Calculated properties

At the PET-OMat-S (machine-learned potential) level, GaInSb2 in P3m1, #156 shows a lowest optical-branch frequency at the BZ center (negative for an imaginary mode) of 31.99 cm⁻¹.
According to PET-OMat-S (machine-learned potential), Zn3HgS3Se in P3m1, #156 has a lowest optical-branch frequency at the BZ center (negative for an imaginary mode) of 27.20 cm⁻¹.
At the PBEsol level, ZnBi2SnO6 in R3 shows a lowest optical-branch frequency at the BZ center (negative for an imaginary mode) of 85.87 cm⁻¹, an average electronic part of the relative permittivity of 6.092, a static refractive index n(0) averaged over directions of 2.468 and a n_e − n_o of -0.096.
According to MACE-MPA-0 (machine-learned potential), HfZr3O8 in Immm has a lowest optical-branch frequency at the BZ center (negative for an imaginary mode) of 65.70 cm⁻¹.
According to SevenNet-l3i5 (machine-learned potential), TaLaO2Te2 in R-3m, #166 has a lowest optical-branch frequency at the BZ center (negative for an imaginary mode) of 39.68 cm⁻¹.
At the PET-OMat-S (machine-learned potential) level, MgGeSi2N4 in I-4 shows a lowest optical-branch frequency at the BZ center (negative for an imaginary mode) of 99.85 cm⁻¹.
At the LDA level, SnSe2 in Fd-3m shows a lowest optical-branch frequency at the BZ center (negative for an imaginary mode) of 39.38 cm⁻¹.
At the Tersoff (force field) level, Ge3Si in R3m, #160 (+2.4% biaxial strain in the (11-20) plane) shows a lowest optical-branch frequency at the BZ center (negative for an imaginary mode) of 119.3 cm⁻¹.
At the PET-OMAD-S (machine-learned potential) level, an ultrathin sheet of MoWS2Se2 shows a lowest optical-branch frequency at the BZ center (negative for an imaginary mode) of 62.98 cm⁻¹.
According to PBEsol, PbZrO3 in P4mm (on the lattice of PbTiO3) has a lowest optical-branch frequency at the BZ center (negative for an imaginary mode) of 66.20 cm⁻¹, an average electronic part of the relative permittivity of 6.663, a static refractive index n(0) averaged over directions of 2.581 and a n_e − n_o of -0.092. Experimentally, unstrained PbZrO3 (Pbam) has an electronic permittivity of 4.8 and a refractive index of 2.18 (at 589 nm, middle principal value).
At the PET-OMat-S (machine-learned potential) level, Sn2CGe in Pm, #6 shows a lowest optical-branch frequency at the BZ center (negative for an imaginary mode) of -30.86 cm⁻¹.
At the PBE level, Cd2MgSSe2 in Imm2, #44 (-1.2% biaxial strain in the (001) plane) shows a lowest optical-branch frequency at the BZ center (negative for an imaginary mode) of 43.06 cm⁻¹.